DFT results

Mn4Ni3Pt (P4/mmm, tetragonal) | DFT-PBE | anisotropy field in PBE 2.1 T | magnetic hardness κ in PBE 0.73 | bound on the energy product in PBE 754 kJ/m³ | magnetisation μ0M in PBE 1.95 T
TiGeO4 (Cmmm, orthorhombic) | DFT-r2SCAN | shear modulus 134 GPa | Young's modulus 338 GPa
BaPoF4 (I4/mcm) | DFT-r2SCAN | volume 19.9 Å³/atom
Tl2HgSnS4 (I-42m, tetragonal) | r2SCAN+rVV10 | density 6.98 g/cm³ | energy above competing phases 4 meV/atom | cohesive energy 3.09 eV/atom; vs experiment: density = 6.876 g/cm³ (tetragonal, calculated from X-ray cell)
Co2O(PO4) (I41/amd, tetragonal) | DFT-r2SCAN | volume 10.7 Å³/atom
KBaCo2O4 (I-4, tetragonal) | r2SCAN+U | largest atomic moment 2.78 μB | magnetisation 0.10 T
Ac2CuFeO6 (R-3) | DFT-r2SCAN | net moment 0.30 μB/atom
Ni3Co2MnO8 (R-3m, rhombohedral) | r2SCAN+U | largest atomic moment 2.69 μB | magnetisation 0.08 T | size of the spin polarisation at Fermi level 100 % | lead of parallel spins over the best other order -66 meV per magnetic atom
Cs2VP2 (Ibam) | DFT-HSE06 | computed band gap 0.66 eV
Li2SrCaH6 (P4/mmm, tetragonal) | r2SCAN+rVV10 | computed band gap 2.08 eV
FeVOF5 (P21, monoclinic) | DFT-PBE | volume 14.2 Å³/atom
Ta2MoN3 (P63/mmc, hexagonal) | DFT-PBE | bulk modulus 338 GPa